When interstitial Ta in rhombohedral BaTiO3 (space group R3m) is calculated with r²SCAN (remark: the spin is unsure; a lower state may be missing; the guest may have taken a host atom's site), the number of unpaired spins in charge state +5 is 0.0, the number of unpaired spins in charge state +4 is 1 and the Ta local moment for q = +4 (PAW sphere) is 0.00 μB.

When a nitrogen interstitial (N_i) in ζ-Nb2O5 is calculated with r²SCAN (remark: the spin is unsure; a lower state may be missing), the number of unpaired spins in charge state +3 is 0.0, the number of unpaired spins in charge state +1 is 0.0, the number of unpaired spins in charge state 0 is 1, the number of unpaired spins in charge state -1 is 0.0 and the number of unpaired spins in charge state -3 is 0.0.

When a scandium substitutional on aluminum (ScAl) in monoclinic ordered In0.125Al0.875N (space group Cm) (ordered compound, not a random alloy, Wyckoff site 2a, 4 × N at d_avg = 1.91 Å) is calculated with r²SCAN, the number of unpaired spins in charge state +1 is 1 and the number of unpaired spins in charge state 0 is 0.0.

We ran r²SCAN on Rh on Al's site in rhombohedral LaAlO3 (space group R-3c) (remark: the spin is unsure) and found that its number of unpaired spins in charge state +2 is 2, its number of unpaired spins in charge state +1 is 1, its number of unpaired spins in charge state 0 is 0.0 and its number of unpaired spins in charge state -1 is 1.

We ran r²SCAN on a platinum substitutional on scandium (PtSc) in monoclinic ordered Sc0.125Al0.875N (space group Cm) (ordered alloy) (remark: the spin is unsure) and found that its number of unpaired spins in charge state -3 is 0.0, its Pt local moment for q = +2 (PAW sphere) is 0.41 μB, its Pt local moment for q = +1 (PAW sphere) is 0.85 μB, its Pt local moment for q = 0 (PAW sphere) is 1.37 μB, its Pt local moment for q = -1 (PAW sphere) is 0.93 μB and its Pt local moment for q = -2 (PAW sphere) is 0.48 μB.

We ran r²SCAN on a lanthanum substitutional on silicon (LaSi) in orthorhombic CN4Si2 (space group Aea2) and found that its number of unpaired spins in charge state +3 is 0.0, its number of unpaired spins in charge state 0 is 1 and its number of unpaired spins in charge state -1 is 0.0.

We ran r²SCAN on a chromium substitutional on aluminum (CrAl) in YAG (Al5O12Y3) (Wyckoff 16a site, 6-fold coordinated by O, mean neighbour distance 1.92 Å) and found that its number of unpaired spins in charge state +3 is 0.0, its number of unpaired spins in charge state +2 is 1, its number of unpaired spins in charge state +1 is 2, its number of unpaired spins in charge state 0 is 3, its number of unpaired spins in charge state -1 is 4 and its Cr local moment for q = +2 (PAW sphere) is 1.11 μB.

When a scandium substitutional on niobium (ScNb) in rhombohedral LiNbO3 (space group R3c) is calculated with r²SCAN (remark: the spin is unsure), the number of unpaired spins in charge state +4 is 2, the number of unpaired spins in charge state +1 is 1, the number of unpaired spins in charge state 0 is 0.0 and the number of unpaired spins in charge state -2 is 0.0.